At the RPBE level, substitutional Cu on Mo sites at the (112)[1-10] symmetric tilt grain boundary of C11b-MoSi2 (0.82 nm² per solute atom) (remark: not checked against measurements) shows a segregation energy from a substitutional site in bulk MoSi2 (negative if bound) (most stable site) of -0.49 eV.